MACE-MPA-0+D3(BJ) (machine-learned potential) gives Y2GaAlN4 (Imma) (Imma order with 46% unlike pairs) a mean atomic volume of 11.5 Å³ per atom.